DFT results

Formula; Space group; System; Functional; Remark; Result
Si0.5Ge0.5(100)(2×1) with one H at each end of every dimer, after taking up 2.4 × 10¹⁴ HF/cm²; -; recoil ejection of H from the surface, one trajectory with 3.349 eV imparted along the outward normal to H lying 1.66 Å below the uppermost atom and held to the surface by 1 H-Ge bond, 1.22 nm² surface cell at 0 K; r2SCAN molecular dynamics; -; "atomic-sphere magnetic moment of the H at t = 2.25 fs 0.00 Bohr magnetons; atomic-sphere magnetic moment of the H at t = 5.24 fs 0.00 Bohr magnetons; atomic-sphere magnetic moment of the H at t = 9.71 fs 0.33 Bohr magnetons; atomic-sphere magnetic moment of the H at t = 16.05 fs 0.36 Bohr magnetons; atomic-sphere magnetic moment of the H at t = 24.2 fs 0.38 Bohr magnetons"
wurtzite aluminum nitride; P63mc, no. 186; C_N–Zr_Al complex, charge -1, spin 1/2, about Cs symmetry, nucleus: Zr with 4 N at 2.09 to 2.78 Å and 1 C at 2.14 Å, part of the defect and with the most spin; DD-PBE0 on HSE06 geometries; -; integrated spin magnetization in the atom's Voronoi volume 0.485 electrons
freestanding (100)-oriented ZrO2 thin film 6 cation layers thick, cut from the ferroelectric orthorhombic Pca2_1 phase; -; Be-doped in the outermost cation plane, 1 Zr replaced and 1 O removed per 1×2 cell of 51 Å², no adsorbates, polar axis c; one-shot HSE06 on r2SCAN+rVV10 orbitals and geometries; "not checked against measurements; the k-mesh can miss a band edge"; "IP (surface near the dopants) 8.20 eV; E_vac − E_VBM at the far surface 8.12 eV; E_vac − E_CBM at the surface near the dopants 3.20 eV; electron affinity (EA) at the face farther from the dopants 3.12 eV; theoretical band gap (counting any surface states) 5.00 eV"
a-InZnO (In:Zn = 1:5); -; "O atom (bonded to 3 Zn; to 4 Zn without the defect; 3.85 Å from the defect) at an O vacancy with one H 3.5 Å away (charge -1; as H on metal; the missing O was bonded to 1 In and 3 Zn; the metals nearest to the vacant site are In at 1.6 Å, Zn at 1.9 Å, Zn at 2.6 Å, Zn at 2.6 Å and Zn at 3.0 Å)"; r²SCAN; "such values missed their lab check; a learned potential made the glass; metals trap two of the electrons, and in HSE06 such forms are almost never as stable as charge +1; includes a lasting rearrangement of the glass"; "oxygen-17 quadrupolar coupling C_Q 3.57 MHz; EFG tensor asymmetry 0.40"
La2Si2O7 glass; -; one Ne atom, at one cell's bottleneck, in a ring of 3 La, 1 Si and 4 O atoms, centred 1.3 Å from the nearest atom of the undisturbed glass, closest contact Ne to O 2.42 Å; r2SCAN on r2SCAN+rVV10 geometries; "not checked against measurements; a learned potential made the glass; bonds of the glass change"; overall permeation barrier along the optimal minimum-energy path (MEP) through the glass, referenced to the isolated gas species 1.51 eV
reaction 1/3 [CuCl]3(g) + 1/2 CH3CH2OH(g) → Cu(s) + 1/2 CH3CHO(g) + HCl(g); -; -; optB88-vdW//rev-vdW-DF2; this method missed its lab check, putting depositions too far uphill; "reaction energy without zero-point or thermal corrections 0.25 eV; reaction free energy at 200 °C with each gas at 1 bar -0.27 eV; reaction free energy at 300 °C with each gas at 1 bar -0.35 eV; reaction free energy at 400 °C with each gas at 1 bar -0.43 eV"
combined attack of HF and H3O⁺ on an Y(OH)F(H2O)-OY(OH)2(H2O) cluster representing Y2O3 with Y–O bond rupture in aqueous medium; -; 1 M preassembled etchant plus 3 more explicit water molecules, initial binding of the incoming ligand at the metal, not the lowest channel identified; LC-ωPBE-D3(BJ)/SMD//B3LYP-D4; "this method missed its lab check; the metal has fewer neighbors than in many solids, so may react far more easily than its film; the metal may hold too few waters; ωB97M-V's barriers on metals are below measured ones; forms with a further bridge, which can be much lower, were left out"; Gibbs free energy barrier at 25 °C (largest rise from the reactants or any preceding minimum) 53.7 kJ mol⁻¹
amorphous mixed oxide of indium, gallium and zinc in the atomic proportions 4:1:1; -; "O atom (bonded to 2 In and 1 Ga; 3.13 Å from the defect) at an O vacancy holding one H (charge -1; as H on metal; the missing O was bonded to 4 In; nearest metals In at 1.8 Å, In at 2.1 Å, In at 2.5 Å, In at 2.5 Å and Ga at 3.4 Å)"; r²SCAN; "such values missed their lab check; a learned potential made the glass; it may ionize in a larger cell; metals trap two of the electrons, and in HSE06 such forms are almost never as stable as charge +1"; "oxygen-17 quadrupolar coupling C_Q 4.94 MHz; EFG tensor asymmetry 0.43"
amorphous In-Ga-Zn oxide (In:Ga:Zn = 2:3:1); -; "O atom (of a hydroxyl; neighbours Zn at 2.23 Å (which has 5 O), Ga at 2.32 Å (5 O), In at 2.39 Å (6 O), In at 2.45 Å (6 O); H at 0.971 Å; 0.97 Å from the defect) at an O vacancy holding two H (charge +2; as one H on metal and a hydroxyl; the missing O was bonded to 1 In and 2 Ga; nearest metals Ga at 1.9 Å, In at 2.1 Å, Ga at 2.5 Å, In at 3.1 Å and Ga at 3.5 Å)"; LAK ΔSCF on r2SCAN geometries; "a learned potential made the glass; without the cell's charged background, about 0.2 eV higher per unit of positive charge"; O 1s core-level binding energy shift relative to the O average in the defect-free film 1.48 eV
amorphous mixed oxide of indium, gallium and zinc in the atomic proportions 5:1:3; -; "O atom (bonded to 3 In and 1 Ga; to 1 In and 2 Ga without the defect; 2.55 Å from the defect) at interstitial H (charge -1; as H on metal; nearest metals Zn at 1.7 Å, Zn at 1.9 Å, In at 2.3 Å, Ga at 2.4 Å and Zn at 3.1 Å)"; r²SCAN; "not checked against measurements; a learned potential made the glass; usually not the lowest form at this charge; without the cell's charged background, about 0.2 eV higher per unit of positive charge; with the core hole its sign may differ"; "initial-state chemical shift of the O 1s binding energy from its mean in the defect-free film -0.34 eV; initial-state O 1s core-level binding energy shift relative to the same atom in the defect-free structure -0.07 eV"
InGaZnO4 (space group R3m) doped with 1.4×10²¹ cm⁻³ Sc on 11.1% of the Zn sites; -; Ga and Zn ordered into separate layers, periodic impurities in the neutral charge state, lattice vectors from r2SCAN before doping, SOC off; r²SCAN; not checked against measurements; "doped-to-undoped band velocity ratio at the Fermi surface, corrected for supercell band folding 0.99; unfolded-band spectral weight at kF 99 %; Sc character of the band at the Fermi surface 0.7 %; projected weight of the undoped band on the atom to be replaced, at the Fermi surface 0.8 %"
reaction AlH(acac)* → Al(acac)* + H* on Al/Ru-terminated RuAl(110); -; acac: acetylacetonate; RPBE//rev-vdW-DF2; the top lies below the separated reactants or products; forward barrier Ea,fwd, referenced to the adsorbed reactant 0.08 eV
inward diffusion of N at the Si-terminated C49-TiSi2(021) surface; -; axes a < c < b, 1.2 N atoms/nm², from its most stable site on the surface to that up to 2.37 Å deep; BEEF-vdW + harmonic transition-state theory on rescaled rev-vdW-DF2 geometries and vibrations; "not checked against measurements; the real surface would probably be partly covered by its own adatoms"; "log₁₀[k(200 °C)/s⁻¹] -14.7; log₁₀[k(300 °C)/s⁻¹] -9.9; log₁₀[k(400 °C)/s⁻¹] -6.5"
dimolybdenum carbide; Pbcn, no. 60; Cd_Mo; optB86b-vdW on r2SCAN geometries; not checked against measurements; solution energy of Cd relative to bulk Cd and bulk Mo 2.83 eV
baddeleyite (zirconia); -; vanadium replacing Zr, charge +2, spin 1/2, about C1 symmetry, nucleus: Zr with 7 O at 2.01 to 2.32 Å, 2.15 Å from the atom with the most spin; HSE06; a lower, rearranged state exists; "integrated spin magnetization in the atom's Voronoi volume -0.013 electrons; s-projected spin magnetization within the atom's PAW sphere -0.002 electrons; p-projected spin magnetization within the atom's PAW sphere -0.001 electrons; d-projected spin magnetization within the atom's PAW sphere -0.010 electrons"
hydroxylated α-Al2O3(0001), with 15.3 bridging OH per nm²; -; "reaction O-H* + (O)2InMe* → (O)3In* + CH4 (later ligand exchange; following O-H* + InMe3 → O-InMe2* + CH4 and then O-H* + O-InMe2* → (O)2InMe* + CH4; the grafted In is bonded to two O and one OH of the surface), 1.37 nm² cell"; r2SCAN+rVV10; -; "saddle-point distance R(H···C) of the bond formed in the reaction 1.34 angstrom; TS bond length of the scissile O-H bond 1.34 angstrom; TS bond length of the scissile In-C bond 2.40 angstrom; imaginary wavenumber of the transition state (lower limit) 1317 cm^-1"